reaction 2 AlH3(N(CH3)3)(g) + 2 WOCl4(g) → W(s) + WO2Cl2(g) + 2 AlCl3(g) + 2 N(CH3)3(g) + 3 H2(g) | optB88-vdW//rev-vdW-DF2 (remark: this method missed its lab check, putting depositions too far uphill) | reaction energy without zero-point or thermal corrections -3.84 eV | ΔG_rxn (200 °C, each gas at 1 bar) -6.51 eV | ΔG_rxn (300 °C, each gas at 1 bar) -7.03 eV | ΔG_rxn (400 °C, each gas at 1 bar) -7.55 eV
reaction between adsorbed Rh(acac)3 and one O adatom that leaves Rh(CH3C(O)CHC(CH2)O)(acac)2 and OH bound to Rh(100), acac: acetylacetonate | r2SCAN+rVV10//rev-vdW-DF2 (remark: this method puts whole depositions too far uphill) | reaction energy with each species adsorbed separately -2.30 eV
Al2O3 layer on the (110) surface of In0.5Ga0.5As, added F atom (bonded to 1 Al at 1.83 Å and 1 Ga at 2.02 Å with an angle of 147°; 0.3 Å into the amorphous Al2O3 from the interface) at a Ga dangling bond (backed by three As) with added F (charge 0; 0.6 Å into the In0.5Ga0.5As from the interface) in a stack | HSE06 (remark: one small model of the interface; the alloy is an ordered stand-in) | ground-state F partial charge from intrinsic atomic orbitals -0.51 e
Si-doped GaP (F-43m, 3.9×10²⁰ cm⁻³, 1.56% of P sites substituted), periodic dopants in charge state q = 0, undoped lattice parameters from r2SCAN, w/o SOC | r²SCAN (remark: not checked against measurements) | energy shift upon doping of the lowest component of the split valence band maximum -0.354 eV | spectral weight of the lowest VBM-derived level 14 % | Ev(doped) − Ev(undoped) for the second-lowest sublevel of the split edge 0.114 eV | spectral weight w of the second-lowest-lying state split from the VB edge 85 %
diamond cubic silicon in Fd-3m, point defect Ce_Si | DD-RSH-CAM (remark: not converged with the cell's size; a charge may not be stable; not checked against measurements) | relaxation energy E_rel (hole capture, initial charge 0) 0.17 eV | lower limit of the Huang-Rhys parameter for hole capture at q = 0 5.8 | classical hole capture barrier from the configuration coordinate diagram (initial charge 0) 0.26 eV | photoluminescence peak energy for radiative recombination of a valence-band hole with the defect in charge state 0 0.41 eV
bare Ir(111), ordered monolayer of the phosphonic acid C18H39O3P (R-PO(OH)2 → RPO3H* + ½ H2, R = octadecyl) | optB88-vdW on rev-vdW-DF2 geometries (remark: this kind of calculation missed its lab check; at one density or more, a proton has passed between the heads, so the equation gives their average form) | coverage Γ of lowest E per molecule (tested at 3.93, 4.49 and 5.24) 3.93 molecules/nm²
Cl solute atom at the [1-10]-axis Σ11 symmetric tilt CSL boundary on the (113) plane of fcc Ag, most favorable segregation site, 1 solute per 0.70 nm² | r²SCAN | smallest Cl-Ag spacing around the Cl solute 2.67 angstrom | Bader charge of the chlorine solute -0.59 e | Voronoi cell volume of the Cl solute 19.2 Å^3
the gas-phase ion-pair formation e⁻ + Sb(tBu)Cl2 → Sb(tBu)Cl⁺ + Cl⁻ + e⁻ | CCSD(T)//ωB97X-D3(BJ) (remark: not checked against measurements) | 0 K thermochemical threshold energy 7.61 eV
SiO2(101) (α-cristobalite, 4.9 single silanols/nm²), band of the Hf-N stretch of N bonded to two C and Hf (mixed with the skeletal bend at N bonded to two C and Hf; symmetric N-C stretch of CH3 bonded to N; one mode per cell) at the reacting site before the step O-Hf(C5H5)(NMe2)(OH)* + H2O → O-Hf(C5H5)(OH)2* + HNMe2 (earlier: HfCp(NMe2)3 binds at O-H and loses NMe2 as HNMe2, then H2O replaces the grafted group's NMe2 with OH, releasing HNMe2), supercell cross-section 1.6 nm² | PBEsol | mean bond length ⟨r⟩ of the stretching bonds 2.047 angstrom
ordered Hf0.5Zr0.5O2 in P2_1, point defect Li_i, chemically ordered alloy | HSE06 | shortest Li–O separation, defect charge +1 1.77 angstrom | shortest Li–O separation, defect charge 0 1.78 angstrom
the gas-phase dissociation Hf(SiCl3)(NMe2)3⁻ → Hf(NMe2)3⁻ + SiCl3 | ωB97M-V//ωB97X-D3(BJ) (remark: not checked against measurements) | ΔE_diss(0 K) 4.01 eV
rock salt magnesium oxide, point defect Rh_Mg, N↑ − N↓ equivalent to 1 μB at q = +2 and 0 μB at q = +1 | HISS (remark: such values missed their lab check) | spectral width of the emission at T = 0 K (e⁻ capture, initial q = +2) 0.72 eV
amorphous oxide of In and Ga in the atomic ratio 1:2, O atom (bonded to 3 Ga; 1.70 Å from the defect) at interstitial H (charge +1; as a hydroxyl; nearest metals Ga at 2.3 Å, Ga at 2.7 Å, In at 2.7 Å, Ga at 2.8 Å and Ga at 2.9 Å) | LAK on r2SCAN geometries (remark: such values missed their lab check; a learned potential made the glass; includes a lasting rearrangement of the glass; the sign means little, as η is near 1) | ¹⁷O quadrupolar coupling constant C_Q 3.89 MHz
gaseous cyclopentadiene (CpH), C atom (bonded to H and 2 C; C-C 1.35 to 1.49 Å; one of 2 alike), molecule in isolation | all-electron r2SCAN ΔSCF on r2SCAN+rVV10 geometries | ΔEB(C 1s) relative to C bound to 4 H in CH4(g) -0.85 eV
LiNbO3-type lithium tantalate, point defect Sn_Ta | r²SCAN | shortest Sn–O separation, defect charge +1 1.99 angstrom | magnitude of the Sn displacement from its lattice site for defect charge +1 0.12 angstrom
HfSiO4 in I41/amd, Sc on Hf's site, net spin 1 μB at charge 0 and 0 μB at charge -1 | DD-r2SCAN (remark: the same atoms are lower as another defect; such values missed their lab check) | vertical transition energy for radiative electron capture, initial charge state 0 5.85 eV | vertical optical transition energy for hole ionization at q = 0 2.73 eV